Computed values

We ran HSE06 on NaPtAgGe2 (I-4m2, no. 119) (remark: without LO-TO splitting) and found that its maximum zone-center phonon frequency (no LO-TO splitting) is 228 1/cm.
When Mg4TaO5 (I4/m, no. 87) is calculated with PBEsol (remark: doubtful: the cell is unstable against strain in DFT), the stiffness matrix element C11 is 221.8 GPa, the stiffness matrix element C12 is 125.7 GPa, the stiffness matrix element C13 is 90.75 GPa, the stiffness matrix element C33 is 345.1 GPa and the stiffness matrix element C44 is 65.46 GPa.
We ran N12 on ordered Ba0.25Sr0.75NiSi (I4mm, no. 107) and found that its average volume per atom is 23.2 Å^3/atom.
We ran PET-OMat-S (machine-learned potential) on c-Zr3N4 and found that its formation energy from the elements is -1.58 eV atom⁻¹.